Simulation summary

Q: What does r²SCAN + T-matrix and Boltzmann transport give for Rh on C's site in 3C-SiC in F-43m (charge +1, no free-carrier scattering, 1e20 defects/cm³) (remark: this method missed its lab check on dopants that give free carriers; the defect's scattering is probably a little low; may not be converged in the phonon mesh)?
A: The κ_L reduction at 300 K is 59 % and the increase in thermal resistivity at 300 K is 2.9 m K/kW.